Calculated properties

orthorhombic Ag₂GeTe₂Se (No. 44), (141)-oriented surface
functional: r2SCAN+rVV10
E_surf: 0.36 J m-2

AgMg2InSe4 (Pmn21)
functional: r2SCAN meta-GGA
E_form: -1.00 eV per atom

monoclinic YZr₄N₄ (No. 8)
functional: r2SCAN+rVV10
DOS(EF): 0.397 per eV per atom

NaMg4P3 (R-3m), interstitial Cu
functional: r2SCAN meta-GGA
change in total magnetic moment of the cell on adding one Cu atom: 0.00 μB

tetragonal Hf₅Te₄ (No. 87), (110)-oriented surface
functional: RPBE
ΔE_H (RPBE): -0.08 eV

triclinic Hg₁₆Cd₁₅TcO₁₆Se₁₆ (No. 1)
functional: r2SCAN meta-GGA
crystallographic density Dx: 7.88 g/cm³
energy relative to competing phases: 171 meV atom⁻¹
cohesive energy per atom: 2.41 eV per atom
DOS(EF): 0.04 per eV per atom

orthorhombic Ac₄AsTe₃ (No. 65)
functional: r2SCAN meta-GGA
mean atomic volume: 36.7 A^3/atom

monoclinic Mg₆AuIn₃ (No. 11)
functional: r2SCAN meta-GGA
net magnetization: 0.00 μB per atom

KSrCeBiO6 (P-1)
functional: r2SCAN meta-GGA
E_form: -2.40 eV per atom

rhombohedral Li₄Hf₃S₈ (No. 166)
functional: r2SCAN+rVV10
energy of the next band above the CBM at the same k-point, relative to the CBM: 0.00 eV
minimum energy spacing between the highest and second-highest valence bands near the band edge: 0.00 eV
smallest principal effective mass of holes: 0.56 m₀
hole effective mass in the heaviest direction: 6.31 m₀
abs(Ev↑ − Ev↓): 0.00 eV
energy separation to the next band at the valence band maximum: 0.00 eV

orthorhombic La₃AlO₆ (No. 36)
functional: HSE06 hybrid DFT
computed minimum direct band gap: 5.89 eV
crystallographic density Dx: 5.79 g/cm³
energy relative to competing phases: 20 meV atom⁻¹

rutile SnO₂ (No. 136), Nᵢ
functional: r2SCAN, against HSE06's band edges
EC − ED: 0.84 eV
acceptor transition level relative to the valence band maximum: 2.62 eV